First-principles data

compound	space group	system	method	result
Mn2O8Sr3	#166	same cell size and shape as Ba3Mn2O8	DFT-r2SCAN	magnetic moment 0.31 μB per atom
Sc4TiN4P	Cm	-4.5% biaxial strain in the (100) plane, other dimensions held	DFT (LDA)	electronic DOS in a window of about ±0.2 eV centered on the Fermi energy 0.202 states/eV per atom
As2In6P3Sb	#156	-	DFT-PBEsol	formation energy -0.14 eV/atom
ScBO3	R-3c	on the lattice of AlBO3	DFT-PBE	average electron effective mass 1.09 m_e